Calculated properties

Interstitial As (Asᵢ) diffusion in ZnS (#216) (zinc-blende, q=-1) was studied in r²SCAN, where its migration barrier for 3D diffusion equals 0.59 eV.